First-principles data

compound & symmetry & case & functional & remark & result \\
\hline
trigonal TeS2 & P-3m1 & - & r²SCAN+D3(BJ) & - & a-axis length 3.789 Å; lattice parameter c 5.869 Å; D_calc 4.362 g/cm3; ⟨dNN⟩ 2.677 Å; shortest Te–X distance (X in the first shell) 2.677 Å; longest Te bond length in the first coordination shell 2.677 Å \\
tetragonal MgCdHgTe3 & P-4m2 & - & r²SCAN & - & a-axis length 4.632 Å; lattice parameter c 19.48 Å; D_calc 5.722 g/cm3; ⟨dNN⟩ 2.819 Å \\
orthorhombic Cr2Ir & Cmcm & - & r²SCAN & - & a-axis length 3.686 Å; b-axis lattice constant 11.34 Å; lattice parameter c 3.598 Å; D_calc 13.08 g/cm3; ⟨dNN⟩ 2.546 Å; shortest Cr–X distance (X in the first shell) 2.484 Å \\
trigonal MgCdSTe & P3m1 & - & r²SCAN & - & a-axis length 4.359 Å; lattice parameter c 7.075 Å; D_calc 4.228 g/cm3; ⟨dNN⟩ 2.558 Å; average nearest-neighbor distance around Mg (CN = 4) 2.663 Å \\
CoAgTe4 & P2/m & at 0.5 GPa & r²SCAN & - & a-axis length 5.248 Å; b-axis lattice constant 3.966 Å; lattice parameter c 7.367 Å; D_calc 7.337 g/cm3; ⟨dNN⟩ 2.598 Å; shortest Co–X distance (X in the first shell) 2.549 Å \\
orthorhombic ScInTe3 & Cmc21 & - & r²SCAN+D3(BJ) & - & a-axis length 4.282 Å; b-axis lattice constant 21.84 Å; lattice parameter c 7.062 Å; D_calc 5.458 g/cm3; ⟨dNN⟩ 2.804 Å \\
cubic ScAgZn2 & Fm-3m & - & r²SCAN & - & a-axis length 6.399 Å; D_calc 7.190 g/cm3; ⟨dNN⟩ 2.771 Å \\
monoclinic Mg2ZnCdSe4 & Cm & ε_biax = +2% in the (010) plane & r²SCAN & - & a-axis length 14.20 Å; b-axis lattice constant 4.115 Å; lattice parameter c 7.394 Å; D_calc 4.234 g/cm3; ⟨dNN⟩ 2.544 Å; shortest Se–X distance (X in the first shell) 2.484 Å \\
Pb5SnS2Te4 & Pm & -2.4% biaxial strain in the (100) plane & r²SCAN & - & a-axis length 7.960 Å; b-axis lattice constant 4.370 Å; lattice parameter c 10.87 Å; D_calc 7.595 g/cm3; ⟨dNN⟩ 2.981 Å; shortest Pb–X distance (X in the first shell) 2.875 Å \\
orthorhombic IF & Cmcm & - & r²SCAN+D3(BJ) & doubtful & a-axis length 7.349 Å; b-axis lattice constant 4.198 Å; D_calc 4.197 g/cm3 \\
rhombohedral ordered W1.5Mo1.5Al & R32 & - & r²SCAN & - & a-axis length 7.012 Å; lattice parameter c 8.587 Å; D_calc 12.17 g/cm3; ⟨dNN⟩ 2.551 Å \\
trigonal In3PAsSb & P3m1 & - & r²SCAN & - & a-axis length 4.375 Å; lattice parameter c 21.50 Å; D_calc 5.330 g/cm3; ⟨dNN⟩ 2.645 Å \\